We ran r2SCAN on B2 AuZn in Pm-3m and found that its E_f is -0.22 eV/atom. Experiment gives AuZn (Pm-3m) a formation enthalpy of -46.1 kJ/mol (298 K).

We ran r²SCAN+U+rVV10 on K2LiFeCl6 in P2_1/c and found that its E_f is -1.72 eV/atom.

When Bi2NbBr2 in I4/mmm is calculated with PBE, the E_f is -0.39 eV/atom.

We ran r²SCAN+U on Li2MnFeO4 in P-42_1m and found that its E_f is -1.98 eV/atom.

When Cs2BiCuCl6 in R-3m is calculated with r²SCAN+rVV10, the E_f is -1.61 eV/atom.

We ran r2SCAN on MoO2(OH)2 in Fmm2 and found that its E_f is -1.58 eV/atom. As measured, MoO2(OH)2 (P-1) has a formation enthalpy of -1046 kJ/mol, or -1.5487 eV/atom (white form).

When PtTl2 in I4/mcm is calculated with r2SCAN, the E_f is -0.10 eV/atom.

When Li2TcCl6 in P-31m is calculated with r2SCAN, the E_f is -1.44 eV/atom.

When AcVO3 in Pm-3m is calculated with r²SCAN+U, the E_f is -3.25 eV/atom.

We ran PBE on Sc3FeC4 in Immm and found that its E_f is -0.45 eV/atom.

We ran r2SCAN on Zr3Ti2PtSn3 in P6_3/mcm and found that its E_f is -0.63 eV/atom.

When KBaCd2Tl2 in P6_3/mmc is calculated with r2SCAN, the E_f is -0.27 eV/atom.